DFT results

Sr2Bi2O2S3 (space group C2/m), Sb substituting for S (10-fold site), 1 in 9 by N12 => net spin moment of the cell 0.999 μB, largest spin moment on one atom 0.201 μB
NbCuSn(0 1 0) surface (space group Pnma), slab thickness = 5.8 Å by HSE06 hybrid DFT (remark: doubtful: it includes the strain energy of another functional's geometry) => surface energy 1.61 J/m2